Simulation summary

Si(100)-(2×1), with one Cl on each dimer atom, etch step (*Ge)(*Si)SiCl2 + HCl(g) → (*Si)SiCl3 + *GeH (HCl breaking the Si-Ge back bond; once the site has reacted with 1 Cl2; Ge in place of one of the site's Si neighbours), 1.18 nm² cell by transition-state theory on HSE06-D3(BJ)//r2SCAN+rVV10 (remark: r2SCAN+rVV10 missed its lab check on barriers; includes the strain of a crowded layer) -> log10 of the gas-surface reaction rate per open site in s⁻¹ at 1 Torr and 25 °C, gas phase as the initial state -19.9, log10 of the gas-surface reaction rate per open site in s⁻¹ at 1 Torr and 250 °C, gas phase as the initial state -10.2, log10 of the gas-surface reaction rate per open site in s⁻¹ at 1 Torr and 600 °C, gas phase as the initial state -4.9, log10 of the unimolecular rate constant in s⁻¹ at 25 °C, adsorbed state to transition state -13.1
α-cristobalite SiO2(101) with single silanols (one OH per surface Si) at 4.9 per nm², reaction OH* + EtSH → SEt* + H2O (surface group's replacement), 1.63 nm² slab cell by transition-state theory on ωB97M-V//r2SCAN+rVV10 (remark: not checked against measurements) -> common logarithm of the barrier-crossing frequency per free site, in s⁻¹, from the gas at 1 Torr and 100 °C -15.0, common logarithm of the barrier-crossing frequency per free site, in s⁻¹, from the gas at 1 Torr and 200 °C -11.8, common logarithm of the barrier-crossing frequency per free site, in s⁻¹, from the gas at 1 Torr and 300 °C -9.6, common logarithm of the barrier-crossing frequency per free site, in s⁻¹, from the gas at 1 Torr and 400 °C -8.1, log10 of the rate coefficient in s⁻¹ for crossing the barrier out of the adsorbed state at 100 °C -10.5, log10 of the rate coefficient in s⁻¹ for crossing the barrier out of the adsorbed state at 200 °C -5.7